Computed values

PBEsol ΔSCF on r2SCAN geometries run on Ge (germanium), S on a lattice site adjacent to P on a lattice site, at the measured lattice, charge +1, atom: Ge with 1 S at 2.37 Å and 3 Ge at 2.42 to 2.47 Å, 2.4 Å from the defect (remark: such values missed their lab check; one k-point can split like atoms by about 0.3 eV; less sure, as charge may have moved towards the hole) finished: Ge 2p core-level shift relative to the perfect crystal = 0.64 eV
PBEsol ΔSCF on r2SCAN geometries run on m-zirconia, Nb on the Zr site adjacent to Ge on the Zr site, charge -1, atom: Ge with 3 O at 1.94 to 2.03 Å, part of the defect (remark: such values missed their lab check) finished: ΔEB(Ge 2p) relative to Ge_Zr (q = 0) = -1.81 eV
HSE06 ΔSCF on r2SCAN geometries run on 4H-SiC (P63mc), Ge on Si's site next to N on C's site, 4H polytype, charge +1, on the Si site with 4 C at 1.89 to 1.90 Å and the C site with 4 Si at 1.88 to 1.90 Å, atom: Ge with 3 C at 1.93 Å and 1 N at 2.03 Å, part of the defect (remark: such values missed their lab check) finished: ΔEB(Ge 2p) relative to Ge_Si (q = 0) = 1.04 eV
r2SCAN ΔSCF run on α-alumina, Ge on the Al site adjacent to Cl on the O site, charge -2, atom: Ge with 3 O at 2.05 to 2.11 Å, 1 Al at 2.46 Å and 1 Cl at 2.65 Å, part of the defect (remark: such values missed their lab check) finished: ΔEB(Ge 2p) relative to Ge_Al (q = +1) = -5.93 eV, Ge 2p initial-state CLS vs. Ge_Al (q = +1) = -5.28 eV, final-state contribution to the Ge 2p core-level shift relative to Ge on the Al site in charge state +1 = -0.65 eV